First-principles data

At the DFT-PBEsol level, ordered AlGaSe$_{1.5}$S$_{0.5}$Te (Cm) (1:1 superlattice) shows an atomic volume of 27.3 Å3/atom.
According to MACE-MPA-0 (machine-learned potential), the nickel boride Ni$_2$B (I4/mcm) has a formation energy from the elements of -0.29 eV/atom. As measured, Ni2B (I4/mcm) has a formation enthalpy of -63.8 kJ/mol (tetragonal, 298 K).